Simulation summary

r2SCAN+rVV10 gives LiEuSb in P63/mmc a cell volume per atom of 25.9 A^3/atom.
PBE predicts that MgCl2 in Fm-3m has a crystallographic density Dx of 2.44 g cm⁻³, an energy relative to competing phases of 332 meV/atom and a crystal binding energy relative to isolated atoms of 3.03 eV/atom. In the lab, MgCl2 (R-3m) shows a cohesive energy of 247.4 kcal/mol, or 3.576 eV per atom (298 K). In the lab, MgCl2 (hexagonal, R-3m) shows a density of 2.333 g/cm³ (calculated from X-ray cell).